HSE06 hybrid DFT gives MgLa2Y (space group P4mm) a density of states N(E) averaged over approximately E<sub>F</sub> ± 0.2 eV of 1.024 states/eV per atom and an average Fermi velocity of 2.980 10⁵ m/s.